crystal, space group, theory, average interband dielectric loss factor ε″ over the 800–2500 nm band
SrPt3, R-3m, r²SCAN, 44